Relaxed structures from a DFT study of As on Ga's site at the Ga core of the perfect 60° dislocation in GaP (F-43m)

They can include metastable forms and reference structures, such as a clean host or a free molecule. Learned potentials proposed many of the starting structures, and made any amorphous part.

The defect in the dipole's cell (AsGa287P288), relaxed in r2SCAN:
576
Lattice="18.2202 -18.9769 -0.8794 21.7806 18.9769 0.4988 0 0 15.4207" pbc="T T T"
P 23.813 -0.417 -0.201
P 22.113 -3.566 0.007
Ga 17.616 -2.767 -0.012
Ga 24.327 -2.754 0.014
P 20.063 -6.722 0.145
Ga 22.28 -5.932 0.127
P 15.467 -3.607 0.069
P 19.865 -16.206 0.184
Ga 15.53 -15.408 0.232
Ga 22.153 -15.409 0.187
P 22.303 -13.036 0.215
Ga 24.576 -12.274 0.235
Ga 17.871 -12.245 0.24
P 17.905 -9.886 0.242
P 24.622 -9.877 0.214
Ga 20.121 -9.087 0.202
P 26.875 -6.643 0.193
Ga 15.633 -5.954 0.201
P 29.151 -3.282 0.173
P 15.654 -13.055 0.295
Ga 26.876 -9.068 0.255
Ga 29.126 -5.749 0.255
P 10.663 -0.66 0.264
Ga 13.524 -9.123 0.355
P 13.468 -6.795 0.358
Ga 11.186 -2.93 0.383
P 11.327 -9.9 0.479
Ga 31.583 -2.645 0.46
Ga 9.106 -6.132 0.586
P 38.919 -0.421 0.621
P 32.307 -0.283 0.645
Ga 34.627 0.443 0.642
P 6.883 -6.784 0.693
P 9.097 -3.845 0.705
Ga 4.986 -2.748 0.839
P 35.088 2.766 0.775
Ga 28.932 0.882 0.854
Ga 30.869 3.804 0.907
Ga 33.116 6.766 0.909
P 5.527 -0.43 1.031
Ga 7.876 0.298 1.042
Ga 1.195 0.426 1.002
P 30.895 6.098 1.024
P 8.493 2.632 1.106
Ga 28.663 9.88 1.126
P 28.689 3.137 1.24
Ga 10.914 3.32 1.234
P 10.881 5.777 1.214
Ga 26.478 6.835 1.233
P 13.131 9.088 1.234
P 26.451 9.153 1.235
P 24.328 5.952 1.325
Ga 13.125 6.661 1.286
P 19.872 9.081 1.333
Ga 15.387 9.877 1.302
Ga 22.089 9.886 1.312
P 22.146 12.249 1.334
P 15.451 12.271 1.3
Ga 17.724 13.033 1.345
Ga 24.362 13.07 1.298
P 15.621 2.729 1.418
Ga 24.461 3.598 1.38
P 17.692 5.917 1.366
Ga 19.91 6.713 1.366
P 17.924 15.403 1.397
P 24.536 15.426 1.371
Ga 20.213 16.214 1.411
P 13.863 -0.512 1.5
P 22.309 2.755 1.475
Ga 17.836 3.544 1.45
Ga 16.011 0.37 1.6
P 20.516 -0.421 1.694
Ga 22.682 0.407 1.693
P 27.175 -0.3 1.764
P 18.753 -3.575 1.938
Ga 20.94 -2.769 1.906
P 25.569 -3.501 1.983
Ga 14.346 -2.811 1.978
Ga 27.808 -2.606 2.017
P 16.555 -16.227 2.15
Ga 18.802 -15.4 2.119
Ga 21.198 -12.241 2.143
P 21.244 -9.87 2.132
Ga 23.484 -9.084 2.131
P 16.739 -6.748 2.129
P 23.446 -6.703 2.07
Ga 18.93 -5.935 2.065
Ga 25.68 -5.884 2.096
P 18.957 -13.037 2.16
Ga 14.584 -12.26 2.236
P 27.996 -9.913 2.2
Ga 16.801 -9.101 2.175
P 30.261 -6.612 2.209
P 14.603 -9.916 2.268
Ga 12.371 -6.034 2.302
Ga 32.551 -5.889 2.338
P 12.256 -3.715 2.289
Ga 10.224 -9.161 2.428
P 32.711 -3.497 2.376
Ga 35.068 -2.757 2.446
P 10.201 -6.857 2.487
As 31.174 0.691 2.507
Ga 5.844 -5.968 2.645
P 35.613 -0.423 2.552
Ga 37.898 0.407 2.555
P 5.934 -3.631 2.743
Ga 8.146 -2.971 2.672
Ga 34.113 3.601 2.722
P 31.863 2.913 2.815
P 34.148 5.937 2.818
P 2.22 -0.397 2.925
P 8.767 -0.705 2.994
Ga 4.512 0.413 2.958
P 5.019 2.753 2.992
Ga 7.37 3.476 3.029
P 7.468 5.875 3.049
Ga 29.784 6.833 2.972
P 29.772 9.141 3.03
Ga 9.752 6.629 3.121
Ga 12.006 9.927 3.141
P 12.173 2.612 3.2
Ga 27.604 3.812 3.167
P 14.303 5.889 3.236
P 27.579 6.116 3.156
P 16.518 9.082 3.239
P 23.182 9.094 3.235
Ga 25.371 9.925 3.177
P 25.41 12.262 3.213
Ga 12.621 0.24 3.318
P 25.545 2.822 3.338
Ga 14.408 3.496 3.305
P 21.033 5.925 3.302
Ga 16.541 6.698 3.28
Ga 23.224 6.739 3.255
Ga 18.759 9.867 3.26
P 18.826 12.239 3.27
Ga 21.067 13.042 3.271
P 21.266 15.405 3.329
Ga 23.515 16.242 3.314
P 18.998 2.75 3.404
Ga 21.185 3.563 3.385
P 17.189 -0.427 3.576
Ga 19.361 0.395 3.582
Ga 25.99 0.506 3.603
P 23.854 -0.397 3.654
Ga 17.615 -2.768 3.844
P 15.467 -3.609 3.924
P 22.119 -3.558 3.862
Ga 24.332 -2.741 3.867
P 19.863 -16.206 4.04
Ga 22.152 -15.409 4.042
P 20.065 -6.719 4
P 26.876 -6.644 4.046
Ga 22.283 -5.927 3.982
P 29.146 -3.285 4.018
Ga 15.518 -15.409 4.087
P 22.303 -13.036 4.071
Ga 24.576 -12.274 4.09
Ga 17.868 -12.245 4.093
P 17.904 -9.886 4.098
P 24.622 -9.877 4.069
Ga 20.121 -9.085 4.057
Ga 26.876 -9.069 4.109
Ga 15.632 -5.956 4.056
Ga 29.126 -5.753 4.106
P 10.664 -0.661 4.12
P 15.649 -13.055 4.151
Ga 13.521 -9.126 4.21
P 13.467 -6.799 4.213
Ga 11.186 -2.931 4.239
P 11.325 -9.908 4.331
Ga 31.579 -2.64 4.268
Ga 9.106 -6.133 4.441
P 32.242 -0.273 4.404
P 6.884 -6.787 4.549
P 38.912 -0.421 4.476
Ga 34.596 0.448 4.462
P 9.097 -3.845 4.561
P 35.068 2.768 4.648
Ga 4.987 -2.749 4.696
Ga 30.869 3.783 4.835
Ga 33.114 6.757 4.772
P 5.531 -0.431 4.886
Ga 7.878 0.298 4.897
Ga 1.192 0.426 4.857
P 30.893 6.082 4.86
P 8.495 2.632 4.962
P 28.712 3.022 5.038
Ga 28.665 9.877 4.982
Ga 10.914 3.319 5.089
P 10.882 5.777 5.069
Ga 13.126 6.66 5.141
Ga 26.48 6.834 5.097
P 13.131 9.088 5.088
P 26.452 9.153 5.096
P 17.692 5.916 5.222
P 24.327 5.958 5.187
Ga 19.909 6.713 5.224
P 19.873 9.08 5.19
Ga 15.386 9.879 5.157
Ga 22.089 9.885 5.17
P 22.147 12.247 5.19
P 15.45 12.275 5.152
Ga 17.723 13.034 5.198
Ga 24.362 13.069 5.157
P 17.921 15.404 5.25
P 24.538 15.425 5.227
P 15.621 2.729 5.274
P 22.304 2.756 5.335
Ga 17.836 3.544 5.307
Ga 24.449 3.608 5.258
Ga 20.211 16.214 5.264
P 13.862 -0.513 5.356
P 20.524 -0.419 5.548
Ga 16.01 0.37 5.457
Ga 22.692 0.409 5.538
P 27.141 -0.341 5.585
P 18.756 -3.571 5.793
P 25.57 -3.508 5.836
Ga 14.345 -2.812 5.833
Ga 20.943 -2.766 5.761
Ga 29.038 0.873 5.805
P 23.446 -6.704 5.925
Ga 18.933 -5.93 5.92
Ga 27.824 -2.649 5.893
P 16.543 -16.228 6.003
Ga 18.794 -15.401 5.973
P 18.953 -13.038 6.014
Ga 21.196 -12.242 5.997
P 21.242 -9.871 5.987
Ga 16.807 -9.093 6.031
Ga 23.483 -9.086 5.986
P 16.743 -6.741 5.984
Ga 25.681 -5.891 5.951
Ga 14.597 -12.24 6.095
P 14.612 -9.902 6.124
P 27.997 -9.911 6.054
P 30.263 -6.606 6.062
P 12.256 -3.717 6.144
Ga 12.37 -6.036 6.157
Ga 32.548 -5.866 6.182
P 32.703 -3.46 6.215
Ga 10.225 -9.166 6.284
P 10.201 -6.861 6.341
Ga 35.062 -2.748 6.295
P 35.567 -0.413 6.393
Ga 37.87 0.408 6.4
Ga 5.844 -5.971 6.501
Ga 8.145 -2.973 6.528
Ga 31.341 0.697 6.459
P 5.933 -3.633 6.599
Ga 34.099 3.645 6.601
P 31.901 2.955 6.712
P 34.173 5.97 6.68
P 2.226 -0.397 6.775
Ga 4.515 0.413 6.81
P 5.02 2.753 6.846
Ga 29.8 6.816 6.829
P 8.765 -0.706 6.851
Ga 7.371 3.477 6.883
P 7.469 5.876 6.904
P 29.774 9.127 6.881
Ga 27.643 3.768 7.005
P 27.6 6.077 6.997
Ga 9.753 6.631 6.976
Ga 12.008 9.93 6.995
Ga 25.373 9.919 7.039
P 12.172 2.611 7.055
P 14.301 5.889 7.091
Ga 16.54 6.698 7.135
Ga 23.224 6.741 7.118
P 16.517 9.082 7.092
P 23.181 9.096 7.095
Ga 18.758 9.868 7.115
P 18.825 12.239 7.123
P 25.41 12.258 7.072
Ga 21.066 13.042 7.125
Ga 12.619 0.24 7.173
P 25.565 2.806 7.189
Ga 14.407 3.496 7.161
Ga 21.185 3.562 7.248
P 21.033 5.925 7.16
P 21.267 15.405 7.181
Ga 23.515 16.243 7.167
P 18.998 2.751 7.262
P 17.192 -0.425 7.431
Ga 19.366 0.396 7.437
P 23.849 -0.411 7.508
Ga 25.981 0.483 7.478
P 22.12 -3.561 7.717
Ga 17.616 -2.766 7.699
Ga 24.337 -2.754 7.726
Ga 22.283 -5.929 7.838
P 15.468 -3.607 7.779
P 19.862 -16.205 7.891
Ga 15.508 -15.414 7.946
Ga 22.151 -15.408 7.895
P 22.302 -13.035 7.924
Ga 24.576 -12.274 7.944
P 24.622 -9.877 7.924
Ga 20.122 -9.085 7.912
P 20.066 -6.72 7.856
P 26.878 -6.645 7.902
Ga 15.633 -5.953 7.912
P 29.165 -3.29 7.886
P 15.651 -13.057 8.007
Ga 17.868 -12.246 7.95
P 17.905 -9.886 7.953
Ga 26.876 -9.069 7.964
Ga 29.13 -5.754 7.964
P 10.662 -0.663 7.976
Ga 13.523 -9.122 8.067
P 13.468 -6.795 8.069
Ga 11.185 -2.933 8.094
P 11.327 -9.902 8.19
Ga 31.618 -2.632 8.155
Ga 9.106 -6.137 8.296
P 38.918 -0.42 8.309
P 32.267 -0.314 8.334
Ga 34.577 0.428 8.342
P 6.884 -6.794 8.401
P 9.096 -3.848 8.415
P 35.064 2.76 8.505
Ga 4.985 -2.748 8.551
Ga 33.115 6.763 8.633
P 5.527 -0.43 8.743
Ga 1.194 0.427 8.701
Ga 30.897 3.794 8.688
P 30.893 6.092 8.735
Ga 7.876 0.298 8.753
P 8.494 2.632 8.817
Ga 28.667 9.868 8.835
P 28.745 2.991 8.903
Ga 10.913 3.32 8.944
P 10.881 5.778 8.924
P 13.131 9.09 8.943
P 26.46 9.124 8.946
P 24.335 5.947 9.04
Ga 13.125 6.662 8.995
Ga 26.5 6.796 8.95
P 19.87 9.083 9.046
Ga 15.385 9.884 9.005
Ga 22.086 9.888 9.027
P 15.447 12.28 8.996
P 22.144 12.25 9.046
Ga 17.722 13.037 9.049
Ga 24.359 13.074 9.011
P 15.62 2.73 9.129
Ga 24.47 3.596 9.119
P 17.69 5.919 9.078
Ga 19.908 6.715 9.08
P 17.922 15.406 9.095
P 24.534 15.429 9.083
Ga 20.211 16.215 9.114
P 13.862 -0.512 9.21
P 22.317 2.753 9.189
Ga 17.834 3.546 9.163
Ga 16.01 0.37 9.31
P 20.527 -0.419 9.402
P 27.17 -0.338 9.446
Ga 22.698 0.405 9.399
P 18.756 -3.571 9.648
Ga 20.944 -2.767 9.616
P 25.574 -3.509 9.695
Ga 14.345 -2.811 9.688
Ga 27.83 -2.65 9.749
Ga 29.096 0.842 9.717
Ga 18.798 -15.4 9.827
P 21.244 -9.871 9.842
Ga 23.484 -9.086 9.842
P 16.744 -6.741 9.839
P 23.447 -6.704 9.781
Ga 18.934 -5.93 9.775
Ga 25.683 -5.892 9.808
P 16.554 -16.227 9.856
P 18.957 -13.037 9.869
Ga 14.597 -12.24 9.95
Ga 21.198 -12.241 9.853
P 27.996 -9.913 9.91
Ga 16.808 -9.092 9.886
P 30.264 -6.612 9.92
P 14.613 -9.902 9.979
Ga 12.37 -6.034 10.013
Ga 32.556 -5.89 10.043
P 12.255 -3.715 10
Ga 10.223 -9.164 10.141
P 32.728 -3.508 10.075
P 10.2 -6.859 10.197
Ga 35.076 -2.754 10.151
P 35.642 -0.426 10.227
Ga 37.908 0.406 10.245
Ga 31.406 0.671 10.346
Ga 5.845 -5.972 10.353
Ga 8.146 -2.973 10.382
P 5.934 -3.634 10.452
Ga 34.096 3.641 10.457
P 34.175 5.968 10.538
P 2.213 -0.394 10.631
P 31.899 2.951 10.581
P 8.766 -0.706 10.705
Ga 4.507 0.414 10.666
P 5.017 2.753 10.701
Ga 7.369 3.477 10.738
Ga 29.797 6.824 10.693
P 29.772 9.133 10.742
P 7.467 5.875 10.759
Ga 9.752 6.63 10.831
P 12.172 2.613 10.91
Ga 27.679 3.722 10.899
P 14.301 5.891 10.947
P 27.611 6.045 10.859
P 16.513 9.091 10.948
P 23.182 9.093 10.945
Ga 12.006 9.929 10.851
Ga 25.373 9.92 10.878
P 25.41 12.259 10.919
Ga 12.62 0.241 11.028
P 25.579 2.793 11.049
Ga 14.407 3.498 11.016
P 21.035 5.924 11.011
Ga 16.538 6.704 10.99
Ga 23.227 6.736 10.969
Ga 18.755 9.873 10.971
P 18.82 12.245 10.979
Ga 21.062 13.047 10.98
P 21.26 15.411 11.037
Ga 23.51 16.246 11.023
P 19.001 2.751 11.114
Ga 21.19 3.561 11.099
P 17.19 -0.425 11.284
Ga 19.363 0.396 11.288
Ga 26.001 0.466 11.346
P 23.858 -0.412 11.365
P 15.467 -3.607 11.634
P 22.119 -3.563 11.572
Ga 17.616 -2.767 11.554
Ga 24.335 -2.755 11.583
P 19.863 -16.205 11.748
P 20.065 -6.72 11.71
Ga 22.282 -5.93 11.693
P 29.175 -3.285 11.74
Ga 15.518 -15.412 11.798
Ga 22.152 -15.409 11.751
P 22.303 -13.036 11.78
Ga 24.576 -12.274 11.8
Ga 17.872 -12.245 11.805
P 17.907 -9.885 11.808
P 24.623 -9.877 11.779
Ga 20.123 -9.085 11.767
Ga 26.877 -9.068 11.82
P 26.88 -6.644 11.758
Ga 15.633 -5.954 11.767
Ga 29.132 -5.746 11.818
P 10.662 -0.661 11.831
P 15.657 -13.056 11.86
Ga 13.522 -9.123 11.921
P 13.468 -6.795 11.924
Ga 11.186 -2.93 11.949
P 11.326 -9.903 12.045
Ga 31.646 -2.652 11.995
P 32.419 -0.376 12.145
Ga 9.106 -6.134 12.151
P 38.908 -0.416 12.182
Ga 34.668 0.414 12.166
P 6.884 -6.788 12.258
P 9.097 -3.846 12.271
Ga 4.985 -2.749 12.404
P 35.082 2.758 12.354
Ga 30.868 3.786 12.541
Ga 33.109 6.761 12.485
P 5.526 -0.43 12.595
Ga 7.875 0.298 12.607
Ga 1.188 0.427 12.566
P 30.888 6.087 12.595
P 8.493 2.632 12.671
Ga 28.665 9.875 12.691
P 28.738 2.955 12.831
Ga 10.913 3.32 12.799
P 10.881 5.778 12.78
Ga 26.488 6.821 12.78
P 13.131 9.09 12.8
P 26.454 9.143 12.789
P 17.691 5.919 12.93
P 24.335 5.944 12.891
Ga 13.125 6.663 12.852
Ga 19.909 6.714 12.932
P 19.871 9.083 12.898
Ga 15.385 9.884 12.87
Ga 22.088 9.888 12.877
P 15.446 12.281 12.868
P 22.144 12.25 12.898
Ga 17.72 13.038 12.91
Ga 24.361 13.071 12.862
P 24.534 15.427 12.935
P 15.621 2.73 12.983
P 22.318 2.754 13.041
Ga 17.835 3.546 13.015
Ga 24.477 3.589 12.974
P 17.919 15.408 12.962
Ga 20.208 16.219 12.975
P 13.863 -0.511 13.065
Ga 16.012 0.371 13.165
Ga 22.688 0.405 13.245
P 20.52 -0.421 13.253
P 27.168 -0.341 13.312
P 18.755 -3.572 13.503
Ga 14.346 -2.81 13.543
Ga 20.941 -2.768 13.47
P 23.443 -6.708 13.636
Ga 18.933 -5.931 13.63
P 25.566 -3.515 13.551
Ga 27.816 -2.636 13.584
P 16.556 -16.228 13.712
Ga 18.801 -15.401 13.684
P 18.956 -13.038 13.726
Ga 21.197 -12.243 13.709
P 21.242 -9.872 13.698
Ga 16.808 -9.093 13.74
Ga 23.482 -9.088 13.697
P 16.743 -6.741 13.694
Ga 25.678 -5.894 13.662
Ga 29.13 0.775 13.697
Ga 14.6 -12.24 13.8
P 14.613 -9.902 13.833
P 27.997 -9.911 13.766
P 30.262 -6.606 13.778
Ga 12.371 -6.033 13.868
Ga 32.55 -5.876 13.915
P 12.256 -3.714 13.855
Ga 10.226 -9.159 13.994
P 32.713 -3.477 13.961
Ga 35.069 -2.751 14.016
Ga 31.46 0.63 14.032
P 10.202 -6.855 14.053
P 35.607 -0.421 14.123
Ga 37.891 0.406 14.125
Ga 5.843 -5.969 14.209
Ga 8.145 -2.972 14.238
P 5.933 -3.631 14.307
Ga 34.096 3.642 14.295
P 31.91 2.923 14.407
P 34.178 5.968 14.386
P 2.219 -0.396 14.488
Ga 4.511 0.413 14.521
Ga 29.79 6.834 14.541
P 8.765 -0.705 14.56
P 5.018 2.753 14.556
Ga 7.37 3.477 14.594
P 7.468 5.876 14.615
P 29.774 9.143 14.598
Ga 27.646 3.828 14.705
P 27.581 6.126 14.706
Ga 9.752 6.631 14.687
Ga 12.007 9.931 14.708
Ga 25.373 9.919 14.734
P 12.173 2.612 14.765
P 14.302 5.89 14.802
Ga 16.54 6.699 14.844
Ga 23.227 6.739 14.817
P 16.517 9.083 14.804
P 23.181 9.095 14.798
Ga 18.758 9.87 14.825
P 18.823 12.242 14.835
P 25.41 12.259 14.774
Ga 21.065 13.044 14.835
Ga 12.621 0.241 14.883
P 25.588 2.79 14.902
Ga 14.408 3.497 14.87
Ga 21.186 3.56 14.95
P 21.035 5.924 14.865
P 21.264 15.408 14.893
Ga 23.513 16.243 14.878
P 18.998 2.751 14.967
P 17.191 -0.426 15.14
Ga 19.365 0.396 15.144
Ga 25.953 0.431 15.181
